MS-PBEl predicts that TaGaF6 [#225] has a calculated minimum direct energy gap of 4.514 eV. PET-MAD-S 1.6 (machine-learned potential) predicts that Ba2GaTaO6 [#225] has a mean atomic volume of 13.1 Å^3/atom. SevenNet-l3i5+D3(BJ) (machine-learned potential) gives CsRbLi2Zn2O4 [#21] a bulk elastic modulus of 54 GPa. PBEsol gives In2S2Te [I41md] a formation energy from the elements of -0.46 eV atom⁻¹. PBEsol gives Li2AgBiI6 [R3] a reciprocal of the direction-averaged inverse hole effective mass of 1.571 m_0, a Voigt–Reuss–Hill shear modulus of 7.52 GPa, a Young's modulus E in the Hill approximation of 19.62 GPa, a stiffness matrix element C11 of 31.71 GPa and a stiffness matrix element C12 of 14.31 GPa. PBEsol predicts that Cd2HgZnS4 [R3m] has a formation energy from the elements of -0.55 eV atom⁻¹. optB88-vdW predicts that SrMgAg5 [#119] (-0.75% uniaxial strain parallel to [001]) has a calculated bandgap of 0.00 eV. SG4 gives InGaPSb [#25] a calculated bandgap of 0.00 eV.